DFT results

At the DFT (PBEsol) level, monoclinic tungsten molybdenum silicide W₂MoSi₆ (space group C2/m) (+0.5% biaxial strain in the (010) plane) shows a lowest optical phonon at the zone centre (negative if imaginary) of 128.2 cm⁻¹.

At the revPBE+D3 level, trigonal Cd₂AsI (space group P3m1) (+3% shear strain between [0001] and [1-100]) shows a lowest optical phonon at the zone centre (negative if imaginary) of 30.14 cm⁻¹.